| Compound | Space group | Case | Method | Remark | Result |
|---|---|---|---|---|---|
| pristine Ru(0001) | - | reaction [C5H6O2]H* + Hf(NEtMe)4 → [C5H6O2]Hf(NEtMe)3* + HNEtMe (Hf(NEtMe)4 = tetrakis(ethylmethylamido)hafnium) at a full inhibitor layer of acetylacetone (enol) (bound by Hacac → C5H7O2* + ½ H2; 2.5 per nm²), less one molecule per cell,, 1.57 nm² cell, gas at 10 Pa | transition-state theory on optB88-vdW//r2SCAN+rVV10 | not checked against measurements; with estimated vibrations | Arrhenius activation energy of the reaction from the adsorbed state (250 °C) 0.05 eV; log10 of the rate constant of the reaction from the adsorbed state in s⁻¹ (250 °C) 9.2; log10 of the reverse rate constant in s⁻¹ (250 °C) 4.0; log10 of the rate constant of desorption of the gaseous product in s⁻¹ (250 °C) 11.4; log10 of the reaction probability per collision (250 °C) 0.0 |
| gas-phase reaction e + WHF2 → WF2 + H⁺ + 2e | - | - | PBE0-D3(BJ)//ωB97X-D3(BJ) | not checked against measurements; a ground state's spin is unsure | thermochemical threshold energy at 0 K 16.36 eV |
| amorphous In-Zn oxide (In:Zn = 1:1) | - | O atom (bonded to 2 In and 3 Zn; 3.11 Å from the defect) at an O vacancy holding one H (charge +1; as H on metal; the missing O was bonded to 3 In and 1 Zn; nearest metals In at 2.0 Å, In at 2.3 Å, In at 2.5 Å, Zn at 2.6 Å and Zn at 2.6 Å) | HSE06 on r2SCAN geometries | such values missed their lab check; a learned potential made the glass | quadrupole coupling C_Q of ¹⁷O 0.76 MHz |
| one additional F atom incorporated in an amorphous Ta2N matrix | - | in one cell, at the highest saddle of the easiest endless path, with nearby atoms Ta 2.08, Ta 2.10, Ta 2.12, N 2.38, Ta 2.54 Å away, without zero-point energy | r²SCAN | not checked against measurements; a most stable site has a host atom moved to another place, and a lower one may have been missed; for H in metallic glasses such barriers are mostly above the measured ones; a learned potential made the glass | activation energy of diffusion 2.79 eV |
| cyclo-C(CHCH3)CHCHCHCH adsorbed on Mo(110) | - | - | rev-vdW-DF2 | - | zero-point energy change on adsorption -0.08 eV; net Bader charge on the adsorbate -1.11 e; work function change on adsorption (one adsorbate per 1.12 nm²) -0.85 eV; highest harmonic wavenumber of the adsorbate 3103 cm-1 |
| fluorine substituted for oxygen in a stack of orthorhombic Hf0.5Zr0.5O2 sandwiched between tungsten (001) electrodes | - | 2.2 Å from the electrode's outer plane at interface 2, at a site bonded to 1 W + 2 Zr, 7.5×10¹³ per cm² | HSE06 | one site in one model; includes a wider rearrangement of the stack; not checked against measurements | formation energy at the electrode's Fermi level (against F2 molecules and O2 molecules) 0.16 eV |
| non-crystalline SiO2 with 4.1 surface OH groups per square nanometer | - | reaction O-[C4H12NSi]* + HfCp2Cl2 → O-Hf(C5H5)2Cl* + [C4H12NSi]Cl (HfCp2Cl2 = dichlorobis(cyclopentadienyl)hafnium) at a full inhibitor layer of bis(dimethylamino)dimethylsilane (bound by SiMe2(NMe2)2 + H* → SiC4H12N* + C2H7N; 2.1 per nm²), less one molecule per cell,, 1.45 nm² cell | HSE06-D3(BJ)//r2SCAN+rVV10 | not checked against measurements; one patch of a glass that a learned potential made; the reference layer relaxed to a lower form; the slab has a lower form | reaction energy (from the separated reactants to the adsorbed products) -0.07 eV; reaction energy (from the separated reactants to the separated products) 0.19 eV |
| pristine Cu(111) | - | reaction Ru(dmbd)(CO)3 → Ru(dmbd)(CO)2* + CO* (Ru(dmbd)(CO)3 = tricarbonyl(2,3-dimethylbutadiene)ruthenium) at a full inhibitor layer of butylphosphonic acid (bound by BuPO3H2 → PC4H10O3* + ½ H2; 5.4 per nm²), less one molecule per cell,, 1.48 nm² cell, gas at 10 Pa | transition-state theory on rev-vdW-DF2//r2SCAN+rVV10 | not checked against measurements; a higher saddle may lie on the way; from a constrained structure, not a true saddle; the inhibitors move aside, over an unknown barrier; the reference layer relaxed to a lower form; the top may be a constrained point on the way into the layer; with estimated vibrations | Arrhenius activation energy of the reaction from the adsorbed state (250 °C) 2.70 eV; log10 of the rate constant of the reaction from the adsorbed state in s⁻¹ (250 °C) -14.9; log10 of the reverse rate constant in s⁻¹ (250 °C) 6.8; log10 of the forward rate per site in s⁻¹, ignoring the reverse reaction (250 °C) -26.7 |
| CH2CC* → CHCC* + H* on W(110) | - | - | rev-vdW-DF2 | - | C-H distance in the transition state (breaking bond) 1.43 Å; magnitude of the transition state's imaginary frequency (rigid slab) 1007 cm-1; net Bader charge on the adsorbate in the transition state -1.83 e; zero-point correction to the forward barrier -0.17 eV |
| (Mg, Ta) co-doped layered hexagonal AlN with 16.7% Mg and 8.33% Ta on the cation sites, layers held flat | - | clamped to the wurtzite phase's (0001) plane at 0% biaxial strain, one quasi-random Al36Mg8Ta4N48 cell | LDA | not checked against measurements | lattice constant a 3.163 Å; lattice constant c 4.377 Å |
| 4H-SiC | P63mc, #186 | N_C–F_C complex, 4H polytype, charge 0, on the C site with 4 Si at 1.89 Å and the C site with 4 Si at 1.88 to 1.90 Å, atom: Si with 1 F at 1.64 Å, 2 C at 1.83 Å and 3 Si at 2.40 to 2.65 Å, 1.6 Å from the defect | r²SCAN | - | Bader charge of Si (ground state) 1.96 e; change in the Bader charge of Si (from the perfect crystal) -0.77 e |
| gaseous GaBr3(NHMe2) | - | name: tribromo(dimethylamine)gallium | ωB97M-V//ωB97X-D3(BJ) | - | Br 4p share of the extra electron's orbital in the relaxed anion 42 %; Ga 4s share of the extra electron's orbital in the relaxed anion 38 %; Ga 4p share of the extra electron's orbital in the relaxed anion 12 %; share of the extra electron's orbital in the relaxed anion that lies outside the free atoms' occupied shells 4 %; root-mean-square radius of the extra electron's orbital in the relaxed anion 2.4 Å |
| Si(100)-(2×1), with one H on each dimer atom | - | etch step (*Si)2(*SiH)CH + HCl(g) → (*Si)2CH2 + *SiHCl (HCl breaking the C-Si dimer bond; C in place of the reacting Si atom), 1.18 nm² cell | HSE06-D3(BJ)//r2SCAN+rVV10 with a ωB97M-V cluster correction | r2SCAN+rVV10 missed its lab check on barriers | activation barrier (from the adsorbed state) 1.92 eV; transition-state energy (relative to the separated reactants) 1.65 eV; reverse barrier 3.50 eV; overall barrier (largest rise from any state to a later one) 1.92 eV |
| 180° DW on (110) in tetragonal BaTiO3 | - | at -2% biaxial strain across the polar axis | HSE06 on r2SCAN+rVV10 geometries | not checked against measurements; may not be converged with the cell's length | barrier for the whole wall to move one step 88.4 mJ/m² |
| clean α-Al2O3(0001) | - | C atom (bonded to 2 O and C) of intact adsorbed acetic acid, coverage 0.73 per nm² | r2SCAN+rVV10 | at best metastable, as a reacted form is lower | shortest bond length C-O 1.24 Å; longest bond length C-O 1.32 Å; bond length C-C 1.47 Å; height above the adsorbate-free surface's top heavy atom 3.0 Å |
| amorphous Si3N4 film surface with NH2 and NH site densities of 4.3 and 4.3 nm⁻², respectively | - | reaction [C5H9O2]* + Ru(EtCp)2 → EtCp* + [C5H9O2]Ru(EtCp) (Ru(EtCp)2 = bis(ethylcyclopentadienyl)ruthenium) at a full inhibitor layer of pivalic acid (bound by tBuCOOH + NH2* → C5H9O2* + NH3; 3.4 per nm²), 1.16 nm² cell, gas at 10 Pa | transition-state theory on ωB97M-V//r2SCAN+rVV10 | not checked against measurements; from a constrained structure, not a true saddle; its edge-sharing tetrahedra may be unusually reactive; one patch of a glass that a learned potential made; other bonds change too; the slab has a lower form; with estimated vibrations | Arrhenius activation energy of the reaction from the adsorbed state (250 °C) 9.37 eV; log10 of the rate constant of the reaction from the adsorbed state in s⁻¹ (250 °C) -77.3; log10 of the reaction probability per collision (250 °C) -89.6 |
| a regular O atom near the interface of amorphous Al2O3 on bixbyite In2O3(001) | - | 3.0 Å into the amorphous Al2O3 from interface 1, total charge +1, reaction: O-H → H on another O, sought towards the channel's middle | r²SCAN | one path at one site in one model; not checked against measurements | forward barrier 0.31 eV; reverse barrier 0.54 eV; reaction energy (final less initial state) -0.23 eV |
| LiNbO3 | R3c | LiNbO3-type structure, in uniaxial strain normal to (0001), lateral lattice held | r²SCAN | past the first instability in r2SCAN | volume change (at 12% tensile strain) 12.0 %; volume change (at 15% tensile strain) 15.0 %; volume change (at 16.5% tensile strain) 16.5 %; volume change (at 18% tensile strain) 18.0 %; volume change (at 21% tensile strain) 21.0 % |
| glassy Si4O5N2 | - | reaction Si-N + NH3 → Si-NH2 + H-N of one molecule with one Si-N bond, at one 1.81 Å bond picked for a low transition state, with the attacked Si bonded to 2 O and 2 N, and the leaving N to 3 Si at angles of 86° and 150° to the bond | transition-state theory on r2SCAN+rVV10 | not checked against measurements; a learned potential made the glass; other bonds change too; may be several orders of magnitude too high; no tunnelling or back reaction | log10 of the rate per bond in s⁻¹ (in equilibrium with the gas at 1 bar, 25 °C) -5.4 |
| Ta((CH3)3CN)N adsorbed on N-terminated ε-TaN(10-11) | - | - | r2SCAN+rVV10//rev-vdW-DF2 | the same calculation in rev-vdW-DF2 missed its lab check | formation energy (against Ta(s), CH4(g), NH3(g) and H2(g)) 0.60 eV |
| NiSi | Pnma | (111) surface, outer planes as cut: Si/Ni/Si2/Ni at depths of 0.0/0.2/0.4/0.6 Å, axes: 5.2 × 3.4 × 5.6 Å | r2SCAN+rVV10//rev-vdW-DF2 | not checked against measurements | surface energy (at mid-range chemical potentials) 2.00 J/m2 |
| B2 Lu1 Ru3 | P6/mmm, #191 | r2SCAN structure | r²SCAN | - | product ρλ of resistivity and mean free path (constant mean free path, along a) 13.3 ×10⁻¹⁶ Ω m²; product ρλ of resistivity and mean free path (constant mean free path, along c) 8.41 ×10⁻¹⁶ Ω m²; product ρλ of resistivity and mean free path (constant mean free path, from the conductivity's mean over directions) 11.1 ×10⁻¹⁶ Ω m² |
| amorphous InGaZnO4 (cooled at 3 K/ps) | - | O atom (bonded to 1 In, 1 Ga and 1 Zn; 3.38 Å from the defect) at interstitial H (charge +1; as a hydroxyl; nearest metals Zn at 2.5 Å, Zn at 2.6 Å, In at 2.7 Å, Zn at 2.9 Å and Zn at 3.0 Å) | r²SCAN | not checked against measurements; a learned potential made the glass; without the cell's charged background, about 0.2 eV higher per unit of positive charge; with the core hole its sign may differ | initial-state O 1s binding-energy shift (relative to its element's mean in the defect-free film) 0.05 eV; initial-state O 1s binding-energy shift (relative to the same atom without the defect) 0.04 eV |
| the gas-phase dissociation SeO2F2 → SeOF2 + O | - | - | ωB97M-V//ωB97X-D3(BJ) | not checked against measurements | bond dissociation energy at 0 K 2.03 eV |
| aqueous cleavage of the Al-O bond of [AlF2(H2O)3-OH2]⁺ by water | - | 3 further explicit waters, in pure water, water exchange | ωB97M-V/SMD//B3LYP-D4 | this method missed its lab check; ωB97M-V's barriers on metals are below measured ones | Gibbs energy barrier at 25 °C (largest rise from the reactants or any minimum reached first) 32.0 kJ/mol; log10 of the Eyring rate per bond in s⁻¹ (25 °C, in pure water) 7.2 |
| gaseous (ethyldimethylamine)trihydridoaluminium (AlH3(NEtMe2)) | - | Al atom (bonded to 3 H and N), isolated molecule | PBEsol ΔSCF on r2SCAN+rVV10 geometries | its lab check passed, but lacked some of these elements | core-level Al 2p3/2 binding-energy shift (relative to Al bonded to 3 Cl in gaseous AlCl3) -4.05 eV |
| aqueous cleavage of the Si-O bond of Si(C3H7)(OH)2-OSiH3 (a cluster model of a low-k film or a silane's monolayer) by F⁻ | - | 3 further explicit waters, etchant at 1 mol/L, associative path | LC-ωPBE-D3(BJ)/SMD//B3LYP-D4 | this method missed its lab check | Gibbs energy of the reactant complex relative to the separated reactants (25 °C) 27.2 kJ/mol; Gibbs energy of the first transition state relative to the separated reactants (Si-F forms, 25 °C) 69.2 kJ/mol; Gibbs energy of the intermediate relative to the separated reactants (adduct, 25 °C) 55.3 kJ/mol; Gibbs energy of the second transition state relative to the separated reactants (Si-O breaks, 25 °C) 77.0 kJ/mol; Gibbs energy of the product complex relative to the separated reactants (25 °C) 44.0 kJ/mol |
| perovskite SrTiO3 with 1 Mg and 1 W both substituting for Ti per 4 formula units | - | lowest arrangement found, stress-free, space group P-1, pseudocubic axes a ≤ b ≤ c, single domain at 0 K and fixed strain | LDA | the same calculation in r2SCAN+rVV10 missed its lab check; functionals disagree over twofold along one direction; omits the quantum motion that keeps real SrTiO3 non-polar | mean static permittivity 98.2; static permittivity along a 109; static permittivity along b 109; static permittivity along c 76.9 |
| the reaction CHCHCH2O* → CCHCH2O* + H* on Co(0001) | - | - | harmonic transition-state theory on RPBE//rev-vdW-DF2 | - | log10 of the forward rate constant in s⁻¹ (200 °C) 10.4; log10 of the forward rate constant in s⁻¹ (300 °C) 11.0; log10 of the forward rate constant in s⁻¹ (400 °C) 11.3; log10 of the backward rate constant in s⁻¹ (300 °C, per site at unit coverages) 8.4 |
| nitrogen-for-sulfur substitution paired with a neighbouring sulfur vacancy within the same sulfur sublayer of free-standing 1L 2H-WS2 | - | - | rev-vdW-DF2 | not checked against measurements | formation energy when neutral (from N2 gas and α-S) 4.51 eV |
| sinoite (Si2N2O) | - | point defect Ti_Si, charge -1, spin 1/2, about C1 symmetry, nucleus: Ti with 1 O at 1.84 Å and 3 N at 1.95 to 1.97 Å, part of the defect and with the most spin | r2SCAN on HSE06 geometries | transition-metal guests' couplings missed their lab check; the orbital term is left out, and may be large; in a test radical the isotropic part was over 25% off the all-electron value | axial ⁴⁷Ti hyperfine coupling b (A∥ = a + 2b) 14.2 MHz |
| reaction H2* + Cl* → HCl* + H* on Rh(111) precovered with 4.0 Cl per nm² | - | 1.01 nm² cell | optB88-vdW//rev-vdW-DF2 | the same calculation in rev-vdW-DF2 missed its lab check on clean surfaces' barriers; an adsorbed state may be short-lived; a stray imaginary mode, so a lower structure may lie near; DFT didn't follow the whole path; the top lies below the separated reactants or products | reverse activation barrier from the separately adsorbed products -0.33 eV |